Task: estimate the r2SCAN+rVV10 result for an unsupported 8-cation-layer ZrO₂ (101) slab cleaved from the tetragonal P42/nmc phase (indexed on a 3.6 × 3.6 × 5.2 Å cell, bare) (remark: not checked against measurements).
Answer: surface stress f along the 7.19 Å cell axis (f > 0 for tension) 5.41 N/m, surface stress perpendicular to the 7.19 Å cell edge (tensile positive) 4.49 N/m and magnitude of the shear component of the surface stress along the 7.19 Å axis 0.04 N/m